Simulation summary

Q: What does PBEsol give for NaLiS2 [P3m1] (+1% biaxial strain in the (0001) plane)?
A: The cell volume per atom is 19 Å^3/atom.

Q: What does MACE-MPA-0 (machine-learned potential) give for Pb3ZrTi2O9 [P4mm]?
A: The cell volume per atom is 15 Å^3/atom.

Q: What does PBE give for Ni2OTe [P3m1] (on the lattice of Mn2OTe)?
A: The DOS near EF (about ±0.2 eV) is 1.128 states/eV per atom and the DOS spin polarization near EF is -4.45 %.

Q: What does PBEsol give for a two-dimensional (2D) nanosheet of InScSTe2?
A: The min. optical phonon freq. at Γ (imag. as negative) is 22.68 cm^-1.

Task: estimate the PBE result for LaYCo4P4 [C2/m].
Answer: DOS near EF (about ±0.2 eV) 0.449 states/eV per atom, DOS spin polarization near EF 1.45 % and largest on-site spin moment 0.752 Bohr magnetons

Task: estimate the r²SCAN result for theta-TaN [P-6m2] (+1% biaxial strain in the (0001) plane).
Answer: DOS near EF (about ±0.2 eV) 0.029 states/eV per atom, total energy per atom referenced to zero strain 5.510 meV atom⁻¹ and mean in-plane normal stress in the tension-positive convention 8.061 GPa

Task: estimate the PBE result for zinc blende CdSe (+1.5% uniaxial strain along [001]).
Answer: min. optical phonon freq. at Γ (imag. as negative) 154.7 cm^-1

Task: estimate the PET-OMat-S (machine-learned potential) result for Sr3Ni2O5 [Immm].
Answer: compression modulus 91 GPa

Q: What does BLYP give for full-Heusler VMn2Si?
A: The ΔEf is -0.4 eV atom⁻¹.

Task: estimate the PBE result for NaHSO4 [P21/c] (+3.6% shear strain between [100] and [010]).
Answer: total energy per atom referenced to zero strain 0.886 meV atom⁻¹ and shear stress 0.618 GPa

Task: estimate the r²SCAN result for HgCd3S2Se2 [Pmm2].
Answer: reciprocal of the direction-averaged inverse hole effective mass 0.238 m0

Q: What does PBE give for a two-dimensional (2D) nanosheet of Mo3Nb2VS12 (+1.5% biaxial strain in its plane)?
A: The DOS near EF (about ±0.2 eV) is 0.452 states/eV per atom, the total energy per atom referenced to zero strain is 6.045 meV atom⁻¹ and the mean in-plane 2D stress (positive = tensile) is 2.092 N/m.